gaseous Si(SiH3)Cl2, name: dichloro(silyl)silicon; binary-encounter-Bethe (BEB) theory on Hartree-Fock orbitals with an ωB97M-V threshold (remark: this method missed its lab check); maximum total EI cross section: 13.5 Å²
bare monoclinic HfO2(001), etch step Cl2(g) → Cl (on 1 Hf and 1 O) + Cl (on 2 Hf), with the surface's Hf-O formed, and Hf-O parted (Cl2 breaking its Cl-Cl bond), 1.06 nm² cell; ωB97M-V//r²SCAN+rVV10 (remark: not checked against measurements; a barrierless path may exist; a higher saddle may lie on the way; the saddle covers only a later part of the step; the saddle may be that of another motion; the surface is metastable, as it has a lower form); Ea from the initial state of the path: -0.15 eV; transition-state energy relative to the separated reactants: -1.43 eV; overall barrier (largest rise from any state to a later one): 0.00 eV